First-principles data

- CrMnTe2 [Pmma, orthorhombic], initial space group: Pmma: HSEsol calculated band gap Eg 0.00 eV
- VTaSi4 [Amm2]: GGA-PBEsol average volume per atom 13.9 Å³ per atom
- WMo2ReS8 [Pmm2]: r2SCAN+D3(BJ) lattice constant a 3.164 Å, cell parameter along the b axis 12.31 Å, cell length c 5.503 Å, density 6.342 g/cc, mean nearest-neighbour (NN) spacing 2.391 Å, shortest Re nearest-neighbour distance 2.362 Å
- WSnS3Te [P21/m, monoclinic]: DFT-LDA (remark: doubtful: it includes the strain energy of another functional's geometry) E_form -0.35 eV atom⁻¹